Calculations on BaSeBr (Immm, #71) (lattice parameters set to BaSBr values) with HSE06 yield a calculated band gap of 2.70 eV. With HSE06, we obtain for WNi3Cu2 (P4/mmm, #123) (lattice parameters set to WNi3Zn2 values) a calculated band gap of 0.00 eV. With BEEF-vdW, we obtain for Mg6La4LiAg (Fmm2, #42) a calculated band gap of 0.00 eV. With r²SCAN, we obtain for Cs2LiAgThO4 (Cm, #8) (lattice parameters set to Rb2LiAgThO4 values) a calculated band gap of 3.12 eV. With HSE06, we obtain for Na2LiRhCl6 (R3) (+1.6% uniaxial strain along [0001], other dimensions held) a calculated band gap of 3.73 eV. With HSE12s, we obtain for TaPO5 (P4/nmm, #129) (under 20 GPa pressure) a calculated band gap of 5.65 eV. With HSE06, we obtain for TiMo3C2P2 (P3m1, #156) a calculated band gap of 0.00 eV. With HSE06, we obtain for CuGeNS (P63mc, #186) a calculated band gap of 0.00 eV.